First-principles data

## Li₇Sn₂ (No. 65), +0.5% [010] uniaxial strain
r²SCAN results
longest Sn bond length in the first coordination shell: 3.436 Å

## ZnSn₂GeO₄ (No. 8), at 4 GPa
rev-vdW-DF2 results
longest Sn bond length in the first coordination shell: 2.335 Å
volumetric strain: -6.910 %

## SnAl₂ (No. 71), at 4 GPa
GGA-PBE results
longest Sn bond length in the first coordination shell: 3.149 Å
volumetric strain: -6.119 %

## Si5Ge2Sn3 (Cm), +1% biaxial strain in the (001) plane
GGA-PBEsol results
longest Sn bond length in the first coordination shell: 2.802 Å
relative change in the (001) interplanar spacing: -0.789 %